Calculated properties

According to r2SCAN+rVV10, amorphous germanium-tellurium-selenium (33 at.% Ge, 16 at.% Te and 51 at.% Se) (remark: a learned potential made the glass; this method failed its lab check; its conductivities tend to be low) has a Allen-Feldman thermal conductivity (600 K) of 0.148 W/(m K).